Calculated properties

Calculations on Zn2SnO4 (P4122) with Ga on 3.12% of the Zn sites (7.7×10²⁰ cm⁻³) (periodic array of neutral dopants, site beside 6 O, at the undoped r2SCAN lattice, site symmetry 2, no spin-orbit coupling) with TASK on r2SCAN geometries (remark: the same calculation in HSE06 missed its lab check; another form is close in energy, and other methods may prefer it) yield a c-axis optical effective mass of the undoped host at the same electron density in the rigid-band approximation of 0.421 m_e and a conductivity effective mass perpendicular to c (pristine host, rigid-band model, same electron density) of 0.414 m_e.